First-principles data

Calculations on an O atom (bonded to 2 Ga and 1 Zn; 2.87 Å from the defect) at an O vacancy (charge +2; the missing O was bonded to 2 Ga and 1 Zn; nearest metals Ga at 3.0 Å, Zn at 3.0 Å, Ga at 3.0 Å, Ga at 3.0 Å and Ga at 3.7 Å) in Ga-Zn-O in the amorphous phase (Ga:Zn at. ratio 1:1) with HSE06 on r²SCAN geometries (remark: such values missed their lab check; a learned potential made the glass; includes a lasting rearrangement of the glass) yield a C_Q (e²qQ/h) of ¹⁷O of 4.08 MHz.
Calculations on F on O's site in amorphous In-Ga oxide (In:Ga = 2:1) (at an O site originally bonded to Ga at 1.92 Å, Ga at 1.93 Å, In at 2.12 Å, In at 2.17 Å) with DFT-HSE06 (remark: a learned potential made the glass; not checked against measurements; one site in one model) yield a Fermi level, counted upwards from the conduction band minimum, at which the ion takes two electrons and parts into a neutral O vacancy and a distant ion (charge +1) of 0.76 eV.
Calculations on a silicon vacancy close to the Si(111)/SiO2 interface (depth 4.9 Å in Si (interface 1), site coordinated by 4 Si) with DFT-HSE06 (remark: one site in one model; a nearby site is lower; a lower state of another sort isn't counted; the defect moves or rebonds away from this site; this method missed its lab check) yield an effective Hubbard correlation energy U of the defect at charge -1 of 0.35 eV.
Calculations on the band of the in-plane vibration of H bonded to three Rh (the lower in wavenumber of 2 such; one mode per cell) at the reacting site before the step Et* + H* → C2H6 (earlier: C2H6 dissociates at a bond to H) on bare (111)-oriented Rh (computational cell 1.0 nm² in area) with r²SCAN+rVV10 (remark: such values missed their lab check in r2SCAN+rVV10) yield a harmonic frequency ω of 742 cm-1 and a harmonic frequency with H replaced by D of 525 cm-1.
With ωB97M-V/SMD//B3LYP-D4, we obtain for HF/H3PO4 attack on the Si–N bond of Si(OSiH3)2(NH2)–NHSiH3 (SiON cluster model) in water (1 M pre-complexed etchant, +3 explicit H2O, associative route) (remark: this method missed its lab check) an electronic energy of the sixth intermediate relative to the separated reactants (adduct) of -147.3 kJ/mol, an electronic energy of the seventh transition state relative to the separated reactants (Si-N breaks) of -106.5 kJ/mol and a ΔE_el(separated reactants → product complex) of -165.5 kJ/mol.
Calculations on sulfur on a lattice site next to platinum on a lattice site in diamond cubic Si (Fd-3m) (charge 0, spin 1, about C3v symmetry, nucleus: Si with 4 Si at 2.36 Å, 7.7 Å from the atom with the most spin, mean of 6 alike) with DFT-HSE06 (remark: the ground state is unsure; sensitive to the k-mesh; rough, as it's sensitive to the k-mesh; the isotropic part lacks core polarization) yield a ²⁹Si principal hyperfine coupling constant (smallest in magnitude) of -2.94 MHz, an intermediate-magnitude principal value of the ²⁹Si hyperfine tensor of -3.02 MHz and a ²⁹Si HF tensor principal value A_ii (largest in magnitude) of -5.39 MHz.
Calculations on Ge on Zr's site next to Y on Zr's site in monoclinic ZrO2 (P21/c) (charge 0, spin 1/2, about C1 symmetry, nucleus: O with 3 Zr at 2.12 to 2.18 Å and 1 O at 2.20 Å, with the most spin) with r²SCAN on HSE06 geometries (remark: a lower, rearranged state exists; in a test radical the isotropic part was over 25% off the all-electron value) yield an isotropic ¹⁷O HFCC of -87.5 MHz and an A_dip(¹⁷O) (A∥ = A_iso + 2A_dip) of -81.3 MHz.
Calculations on polar orthorhombic (Pca21) HfO2 with Ba on 6.25% of the cation sites and compensating vacancies on 3.12% of the O sites ((001) film at -2% biaxial strain, one quasi-random Hf30Ba2O62 cell, single domain, axis 1 the long one and 3 along the polarization as counted from fluorite) with DFT (LDA) (remark: not checked against measurements) yield an elastic stiffness C11 of 430 GPa, an elastic stiffness C22 of 342 GPa, an elastic stiffness C33 of 373 GPa, an elastic stiffness C23 of 132 GPa, an elastic stiffness C13 of 142 GPa and an elastic stiffness C12 of 185 GPa.
With r²SCAN ΔSCF, we obtain for a hydroxyl's O at an O vacancy holding two H (charge +2) in a-InGaZnO (In:Ga:Zn = 2:1:2) (remark: a learned potential made the glass; without the cell's charged background, about 0.2 eV higher per unit of positive charge; some sites aren't minima in HSE06; some sites include a lasting rearrangement of the glass) an O 1s ⟨ΔE_b⟩ over 7 sites (zero at the mean O binding energy of the film without defects) of 1.48 eV, an O 1s core-level binding energy shift relative to the O average in the defect-free film (minimum over 7 sites) of 1.04 eV and an O 1s core-level binding energy shift relative to the O average in the defect-free film (maximum over 7 sites) of 1.86 eV.
With PBEsol on r²SCAN geometries, we obtain for an extra Zr atom in amorphous W36Si14N50 (relaxed from the largest voids, mean over sites) (remark: not checked against measurements; a learned potential made the glass) a formation energy in the Zr-rich limit (bulk Zr reference) of -2.50 eV.
With HSE06+D3(BJ)//r²SCAN+rVV10, we obtain for an isolated Mg adatom on a 1T-PtSe2 monolayer (unreacted adsorbed state) (remark: the same calculation in r2SCAN+rVV10 missed its lab check) a single-atom adsorption strength relative to the gas-phase atom (higher = more strongly bound) of 0.91 eV.
Calculations on an O vacancy near the amorphous SiO2/β-Ga2O3(010) interface (5.8 Å into the amorphous SiO2 from interface 1, at a site bonded to 2 Si, Fermi level at the VBM of β-Ga2O3, against O2 molecules) with DFT-HSE06 (remark: one site in one model; not checked against measurements) yield a defect formation energy in charge state +1 of 3.68 eV and a defect formation energy in charge state 0 of 5.42 eV.
With DFT-r2SCAN, we obtain for a substitutional silver impurity at the aluminum site in alpha-Al2O3 (total spin moment of 1 μB in the +1 charge state and 2 μB in the 0 charge state) (remark: such energies were too low in their lab check) a vertical emission energy for recombination of a conduction band electron with the defect in charge state +1 of 5.23 eV, a vertical photoionisation energy for electron release from charge state 0 of 7.06 eV, a vertical luminescence energy for valence-band hole capture, initial defect charge 0 of 0.09 eV and a vertical valence-band-to-defect transition energy, initial charge +1 of 1.92 eV.
Calculations on an adlayer of SiH on Ir(100) (1.19 nm² cell) with optB88-vdW//rev-vdW-DF2 (remark: a forced packing, past saturation) yield an E_f per adsorbate at 14.3 nm⁻² (average, referenced to SiH4(g) and H2(g)) of -1.42 eV.
Calculations on a surface Al atom (bonded to 3 N, and to F of the adsorbate; level with the adsorbate-free surface's top heavy atom; one of 4 alike) beside reacted MoF6 (split into F4Mo (on Al and N) and 2 × F (on Al)) on clean AlN(10-10) surface (1.08 nm⁻² coverage) with PBEsol ΔSCF on r²SCAN+rVV10 geometries (remark: its lab check passed, but had no case like this; its calibration, in a metal, may not carry over; other products may be lower) yield a BE(Al 2p3/2) relative to E_vac of the surface prior to adsorption (single-line experimental calibration) of 78.02 eV.
Calculations on tetragonal P42/nmc HfO2 with Y substituting 12.5% of the cation sites and charge-compensating vacancies on 3.12% of the O sites (in-plane cell vectors of the polar phase's (111) plane scaled by -2% biaxial strain, own orientation of lowest energy, one special quasi-random Hf28Y4O62 cell) with r²SCAN+rVV10 (remark: the tetragonal cell is distorted, and is tetragonal only on average) yield an average Bader charge of Y of 2.26 e, an average Bader charge of Hf of 2.73 e and an average Bader charge of O of -1.38 e.
Calculations on an added La atom in a-Ru72B28 (starting positions at the largest voids, after relaxation, mean over sites) with DFT-r2SCAN (remark: not checked against measurements; a learned potential made the glass; some hops end in hardly any well; other atoms move most in some hops) yield a transition-state solution energy for the easiest hop, relative to bulk lanthanum of 3.31 eV.
With binary-encounter-Bethe (BEB) theory on Hartree-Fock orbitals with an ωB97M-V threshold, we obtain for gaseous SnMe3(tBu) (name: (tert-butyl)trimethyltin) (remark: this method missed its lab check) a maximum total electron-impact ionization cross section of 23.6 Å².
Calculations on interstitial F next to interstitial O in zinc-blende SiGe (F-43m) (an ordered alloy, charge 0, spin 1/2, about Cs symmetry, nucleus: Si with 4 Ge at 2.39 to 2.43 Å and 1 F at 2.70 Å, 6.13 Å from the atom with the most spin, mean of 2 alike) with r²SCAN on HSE06 geometries (remark: this charge is never the stable one; sensitive to the k-mesh; the isotropic part lacks core polarization) yield an A_iso(²⁹Si) of -10.9 MHz and a ²⁹Si dipolar hyperfine coupling T (A∥ = a_iso + 2T) of -3.13 MHz.
With DFT-PBEsol, we obtain for a single Co adatom on Cu(111) with Mo in a quarter of its top layer (remark: functionals disagree on its spin; the added element's arrangement is assumed) a distance to the closest Cu atom at the transition state for the easiest surface hop of 2.20 angstrom, a perpendicular height at the transition state for the most favourable hop, referenced to the clean surface's highest atom of 1.26 angstrom, a net Bader charge at the saddle point of the lowest-energy hopping path of -0.01 e and an absolute value of the Hirshfeld-projected spin moment on the adatom, easiest-hop TS of 1.61 μB.
Calculations on the band of the up-and-down vibration of H bonded to three Mo (mixed with the in-plane vibration of H bonded to three Mo; one mode per cell) at the reacting site after the step NH2* → NH* + H* (earlier: NH2 is adsorbed alone) on bare Mo(110) (1.1 nm² cell) with rev-vdW-DF2 (remark: not checked against measurements; the product may have lower forms) yield an IR intensity per cell with the field normal to the surface of 0.8 km/mol.
Calculations on the reaction Cl(g) → Cl(surface) on Cl-covered CoSi2(111), Si-Co-Si trilayer terminated (12.8 Cl per nm², starting from the bare surface) (periodic surface cell, 1.10 nm² in area) with RPBE//r²SCAN+rVV10 (remark: not checked against measurements; a rebuilt layer, which a real surface needn't reach) yield a mean energy change of the reaction on going from zero to this coverage of -2.68 eV.
With r²SCAN+rVV10, we obtain for CO on the rutile GeO2 (110) surface, bare (intact molecule, surface coverage 0.93 nm^-2) a Q_Bader(adsorbate), net of 0.08 e and an adsorption-induced vacuum level shift of -0.44 eV.
Calculations on an ordered monolayer of the phosphonic acid C4H11O3P (R-PO(OH)2 → RPO3* + H2, R = butyl) on Al(111) (clean surface) (packing density 3.63 molecules/nm², 1 per supercell) with rev-vdW-DF2 (remark: this kind of calculation missed its lab check; such changes were mostly too negative; a thicker slab binds a little more weakly) yield a coating-induced work function change of -1.15 eV.
With HSE06 on r²SCAN geometries, we obtain for an O atom (bonded to 3 Ga; to 4 Ga without the defect; 2.50 Å from the defect) at interstitial H (charge -1; as a hydroxyl; nearest metals Ga at 2.5 Å, Ga at 2.5 Å, Ga at 2.6 Å, Ga at 2.6 Å and Ga at 3.0 Å) in In-Ga-O in the amorphous phase (In:Ga at. ratio 1:5) (remark: such values missed their lab check; a learned potential made the glass; metals trap two of the electrons, and in HSE06 such forms are almost never as stable as charge +1) a C_Q (e²qQ/h) of ¹⁷O of 4.67 MHz.
With DFT-r2SCAN, we obtain for a substitutional scandium impurity at the hafnium site next to a substitutional sulfur impurity at the oxygen site in baddeleyite-type HfO2 (O site (3 × Hf, 2.04–2.14 Å), q = +3) a Q_O (Bader, single atom at r = 3.7 Å from the defect centre) of -1.34 e, a Q_Hf (Bader, single atom at r = 3.8 Å from the defect centre) of 2.62 e and a Q_O (Bader, single atom at r = 5.0 Å from the defect centre) of -1.32 e.
With DFT-r2SCAN, we obtain for an O atom (bonded to 1 In and 3 Zn; 3.15 Å from the defect) at interstitial H (charge +1; as a hydroxyl; nearest metals Zn at 2.3 Å, Zn at 2.4 Å, In at 2.7 Å, Zn at 2.9 Å and Zn at 3.2 Å) in In-Zn-O in the amorphous phase (In:Zn at. ratio 1:3) (remark: not checked against measurements; a learned potential made the glass; includes a lasting rearrangement of the glass; without the cell's charged background, about 0.2 eV higher per unit of positive charge; with the core hole its sign may differ) an initial-state O 1s core-level shift (CLS) from the mean O binding energy in the defect-free film of 0.33 eV and an O 1s binding energy shift in the initial-state approximation, relative to the same atom without the defect of 0.05 eV.
With RPBE//rev-vdW-DF2, we obtain for the reaction Zr(CH2)(CH3)Cp2* → Zr(CH3)Cp2* + CH2* on Al-terminated D023-ZrAl3(110) (remark: this method puts whole depositions too far uphill) a reaction energy relative to isolated adsorbed species, without coadsorbate interactions of -0.07 eV.
With rev-vdW-DF2, we obtain for an ordered monolayer of the phosphonic acid C6H7O3P (R-PO(OH)2 → RPO3H* + H*, R = phenyl, H* on a surface anion) on bare tetragonal SrTiO3(001), SrO-ended (packing density 2.2 molecules/nm², 2 per supercell) (remark: this kind of calculation missed its lab check; protons moved, so the layer isn't quite the equation's product; includes a rearrangement of the surface) a molecular layer thickness, taken as the vertical distance from the uncoated surface's top atom to the layer's top atom, H not counted of 6.5 angstrom.
Calculations on an isolated slab with 6 metal-atom layers built from bulk ferroelectric Pca21 Hf0.5Zr0.5O2 in the (001) orientation (P along c, Hf/Zr alternating planes, 1×2, +P face capped with 2 OH⁻ and −P face with 2 H⁺, 2×In_Hf and 1×V_O per 53 Å² cell, dopants in the topmost cation layer at the H⁺-capped −P face) with LDA on r²SCAN+rVV10 geometries (remark: the same calculation in r2SCAN+rVV10 missed its lab check; includes a lasting rearrangement of the host; includes a rearrangement of a face with the dopants in the middle) yield an In segregation energy relative to the film centre, negative when favourable of -0.610 eV per In.
Calculations on an O atom (bonded to 2 In and 2 Zn at 1.99 to 2.20 Å) in In-Zn-O in the amorphous phase (In:Zn at. ratio 2:1) (quenched structure 5, no defects) with r²SCAN with semicore states (remark: such values missed their lab check; a learned potential made the glass) yield a C_Q (e²qQ/h) of ¹⁷O of 3.89 MHz.
With optB88-vdW//rev-vdW-DF2, we obtain for CH3CH2NCH2_ads → CH2CH2NCH2_ads + H_ads on aluminum-terminated Ni2Al3(10-11) (remark: not checked against measurements) a reaction energy relative to isolated adsorbed species, without coadsorbate interactions of 0.08 eV.